DFT results

According to GGA-PBEsol, monoclinic Cd5Mg3S7Te (Cm) has a ΔEf of -0.86 eV per atom.